{"compound": "cadmium dichloride(001)", "space_group": "Pnnm", "system": "5.8 Å film", "method": "DFT (r2SCAN)", "surface energy σ [J m-2]": 0.40}
{"compound": "ordered Sn0.5Ge0.5S0.5Se0.5", "space_group": "R3m", "method": "HSE06@PBE", "calculated smallest valence-to-conduction band gap at the same k-point [eV]": 0.462}
{"compound": "Co1 Fe1 Si1 V1", "space_group": "F-43m", "method": "DFT-PBE", "volume [Å^3/atom]": 11.3}
{"compound": "Hf1 Pt1 Se4", "space_group": "C2/m", "method": "DFT (LDA)", "remark": "doubtful: it includes the strain energy of another functional's geometry", "enthalpy of formation [eV/atom]": -0.81}